{"compound": "orthorhombic ordered AlSb0.5As0.5", "space_group": "Cmmm, #65", "system": "1 + 1 superlattice", "method": "sX-LDA", "calculated band gap [eV]": 1.2}
{"compound": "tetragonal Bi4InAlSr2", "space_group": "P4/mmm, #123", "system": "1 + 1 superlattice", "method": "HISS+SOC", "remark": "doubtful: the k-mesh, or the interpolation on it, may be too coarse", "density of states within about 0.4 eV of the Fermi energy [states/eV per atom]": 0.410}